When monoclinic Li2V2(PO4)3 in P21/c, No. 14 is calculated with r2SCAN+U, the valence band effective density of states N_v at 300 K is 8.9e+20 per cm³, the splitting between the top valence band and the next same-spin band is 0.00 eV and the absolute VBM↑–VBM↓ separation is 1.59 eV.
We ran r2SCAN+U on Mn2InPaO6 in R3 and found that its valence band effective density of states N_v at 300 K is 3.7e+20 per cm³, its splitting between the top valence band and the next same-spin band is 0.08 eV and its absolute VBM↑–VBM↓ separation is 0.10 eV.
We ran DFT (r2SCAN) on rhombohedral Ra2AmSbO6 in R-3m, No. 166 and found that its valence band effective density of states N_v at 300 K is 2.2e+20 per cm³, its splitting between the top valence band and the next same-spin band is 0.00 eV and its absolute VBM↑–VBM↓ separation is 2.35 eV.
When orthorhombic Cu2InF6 in Pnnm, No. 58 is calculated with DFT (r2SCAN), the valence band effective density of states N_v at 300 K is 8.4e+20 per cm³, the splitting between the top valence band and the next same-spin band is 0.00 eV and the absolute VBM↑–VBM↓ separation is 1.17 eV.
We ran r2SCAN+U on trigonal CrCmTeO6 in P-31c, No. 163 and found that its valence band effective density of states N_v at 300 K is 1.2e+21 per cm³, its splitting between the top valence band and the next same-spin band is 0.00 eV and its absolute VBM↑–VBM↓ separation is 0.30 eV.
When triclinic C30H14CuF8O4 in P-1, No. 2 is calculated with r2SCAN+rVV10, the valence band effective density of states N_v at 300 K is 6.3e+20 per cm³, the splitting between the top valence band and the next same-spin band is 0.47 eV and the absolute VBM↑–VBM↓ separation is 0.42 eV.
We ran DFT (r2SCAN) on double perovskite La2MgIrO6 and found that its valence band effective density of states N_v at 300 K is 1.7e+20 per cm³, its splitting between the top valence band and the next same-spin band is 0.00 eV and its absolute VBM↑–VBM↓ separation is 0.14 eV.
When monoclinic Li3Mg2UO6 in C2/m, No. 12 is calculated with r2SCAN+U, the valence band effective density of states N_v at 300 K is 2e+21 per cm³, the splitting between the top valence band and the next same-spin band is 1.31 eV and the absolute VBM↑–VBM↓ separation is 1.27 eV.
When monoclinic VOF2 in C2, No. 5 is calculated with r2SCAN+U, the valence band effective density of states N_v at 300 K is 1.1e+21 per cm³, the splitting between the top valence band and the next same-spin band is 0.00 eV and the absolute VBM↑–VBM↓ separation is 0.13 eV.
We ran r2SCAN+rVV10 on monoclinic Tl2PuSbTe4 in P2/m, No. 10 and found that its valence band effective density of states N_v at 300 K is 2.4e+18 per cm³, its splitting between the top valence band and the next same-spin band is 0.94 eV and its absolute VBM↑–VBM↓ separation is 0.13 eV.
We ran r2SCAN+rVV10 on monoclinic Cs3ScNp2Te6 in C2/m, No. 12 and found that its valence band effective density of states N_v at 300 K is 9.9e+18 per cm³, its splitting between the top valence band and the next same-spin band is 0.10 eV and its absolute VBM↑–VBM↓ separation is 0.86 eV.
When rhombohedral CaFe2Ti2(PO4)6 in R3, No. 146 is calculated with r2SCAN+U, the valence band effective density of states N_v at 300 K is 6.8e+20 per cm³, the splitting between the top valence band and the next same-spin band is 0.00 eV and the absolute VBM↑–VBM↓ separation is 0.12 eV.
We ran r2SCAN+U on monoclinic MgMn2Ge4O12 in C2, No. 5 and found that its valence band effective density of states N_v at 300 K is 3.9e+20 per cm³, its splitting between the top valence band and the next same-spin band is 0.39 eV and its absolute VBM↑–VBM↓ separation is 1.25 eV.
We ran r2SCAN+rVV10 on BaPuS3 in Pnma and found that its valence band effective density of states N_v at 300 K is 3.3e+19 per cm³, its splitting between the top valence band and the next same-spin band is 0.00 eV and its absolute VBM↑–VBM↓ separation is 0.64 eV.
We ran r2SCAN+U on rhombohedral CsV(SO4)2 in R-3, No. 148 and found that its valence band effective density of states N_v at 300 K is 6.5e+20 per cm³, its splitting between the top valence band and the next same-spin band is 0.10 eV and its absolute VBM↑–VBM↓ separation is 1.54 eV.
When cubic K2LiEuCl6 in Fm-3m, No. 225 is calculated with r2SCAN+rVV10, the valence band effective density of states N_v at 300 K is 2.6e+20 per cm³, the splitting between the top valence band and the next same-spin band is 0.00 eV and the absolute VBM↑–VBM↓ separation is 0.17 eV.
When triclinic RbCoFeF6 in P-1, No. 2 is calculated with r2SCAN+U, the valence band effective density of states N_v at 300 K is 7e+20 per cm³, the splitting between the top valence band and the next same-spin band is 0.11 eV and the absolute VBM↑–VBM↓ separation is 0.02 eV.
When trigonal RbKNbCl6 in P-31c, No. 163 is calculated with r2SCAN+rVV10, the valence band effective density of states N_v at 300 K is 3.4e+20 per cm³, the splitting between the top valence band and the next same-spin band is 0.00 eV and the absolute VBM↑–VBM↓ separation is 2.48 eV.
We ran DFT (r2SCAN) on monoclinic Li3ScNp2Se6 in C2/m, No. 12 and found that its valence band effective density of states N_v at 300 K is 1.6e+19 per cm³, its splitting between the top valence band and the next same-spin band is 0.11 eV and its absolute VBM↑–VBM↓ separation is 1.49 eV.
When tetragonal Cs2EuI4 in I4/mmm, No. 139 is calculated with r2SCAN+rVV10, the valence band effective density of states N_v at 300 K is 1.7e+21 per cm³, the splitting between the top valence band and the next same-spin band is 0.00 eV and the absolute VBM↑–VBM↓ separation is 2.76 eV.
When Np2ONS in P3m1 is calculated with DFT (r2SCAN), the valence band effective density of states N_v at 300 K is 5e+21 per cm³, the splitting between the top valence band and the next same-spin band is 0.00 eV and the absolute VBM↑–VBM↓ separation is 2.06 eV.
When C10H14MnN4O8 in P-1 is calculated with r2SCAN+rVV10, the valence band effective density of states N_v at 300 K is 8.4e+20 per cm³, the splitting between the top valence band and the next same-spin band is 0.15 eV and the absolute VBM↑–VBM↓ separation is 2.55 eV.
We ran r2SCAN+U on Fe4Ta2O9 in Cc and found that its valence band effective density of states N_v at 300 K is 1.1e+21 per cm³, its splitting between the top valence band and the next same-spin band is 0.00 eV and its absolute VBM↑–VBM↓ separation is 0.03 eV.
We ran DFT (r2SCAN) on triclinic AgCu6VMo5O24 in P1, No. 1 and found that its valence band effective density of states N_v at 300 K is 1e+21 per cm³, its splitting between the top valence band and the next same-spin band is 0.37 eV and its absolute VBM↑–VBM↓ separation is 0.01 eV.
We ran DFT (r2SCAN) on rhombohedral SrRhF6 in R-3, No. 148 and found that its valence band effective density of states N_v at 300 K is 1.2e+21 per cm³, its splitting between the top valence band and the next same-spin band is 0.00 eV and its absolute VBM↑–VBM↓ separation is 0.34 eV.
When orthorhombic K2EuTa5O15 in Pbam, No. 55 is calculated with DFT (r2SCAN), the valence band effective density of states N_v at 300 K is 2.5e+20 per cm³, the splitting between the top valence band and the next same-spin band is 0.00 eV and the absolute VBM↑–VBM↓ separation is 0.10 eV.
We ran r2SCAN+rVV10 on C32H24N2O14Rh2 in P-1 and found that its valence band effective density of states N_v at 300 K is 4.7e+20 per cm³, its splitting between the top valence band and the next same-spin band is 0.01 eV and its absolute VBM↑–VBM↓ separation is 0.00 eV.
We ran r2SCAN+U+rVV10 on tetragonal Rb2MnCl5 in I4mm, No. 107 and found that its valence band effective density of states N_v at 300 K is 4.3e+19 per cm³, its splitting between the top valence band and the next same-spin band is 0.50 eV and its absolute VBM↑–VBM↓ separation is 0.64 eV.
We ran DFT (r2SCAN) on monoclinic Sr2CmRuO6 in P21/c, No. 14 and found that its valence band effective density of states N_v at 300 K is 2.6e+19 per cm³, its splitting between the top valence band and the next same-spin band is 0.00 eV and its absolute VBM↑–VBM↓ separation is 0.34 eV.
When KNaNpBr6 in P-31c is calculated with r2SCAN+rVV10, the valence band effective density of states N_v at 300 K is 5.9e+20 per cm³, the splitting between the top valence band and the next same-spin band is 0.00 eV and the absolute VBM↑–VBM↓ separation is 0.63 eV.
We ran r2SCAN+rVV10 on CsNpTe2 in R-3m and found that its valence band effective density of states N_v at 300 K is 7.4e+18 per cm³, its splitting between the top valence band and the next same-spin band is 0.32 eV and its absolute VBM↑–VBM↓ separation is 1.12 eV.
When Zn2Mn3O8 in Pmn21 is calculated with r2SCAN+U, the valence band effective density of states N_v at 300 K is 2.5e+20 per cm³, the splitting between the top valence band and the next same-spin band is 0.00 eV and the absolute VBM↑–VBM↓ separation is 0.28 eV.